{"compound": "BaCl2", "space_group": "P-3m1, trigonal", "method": "PBE+D3(BJ)", "remark": "doubtful", "lattice constant c [Å]": 5.314}
{"compound": "Y3Al4N7", "space_group": "C2/m, monoclinic", "method": "GGA-PBEsol", "electron effective mass [m_e]": 0.35}
{"compound": "Pb2HfTiO6", "space_group": "Imm2", "method": "r²SCAN", "volume [Å³/atom]": 13.3}
{"compound": "PbZnSSe", "space_group": "R3m", "method": "PET-OMAD-S (machine-learned potential)", "remark": "doubtful: the cell is unstable against strain in DFT", "elastic constant C44 [GPa]": 27.16, "Poisson's ratio (Hill average)": 0.363, "longitudinal speed of sound in a polycrystal [km/s]": 3.535, "transverse speed of sound in a polycrystal [km/s]": 1.637, "elastic Debye temperature [K]": 197.3}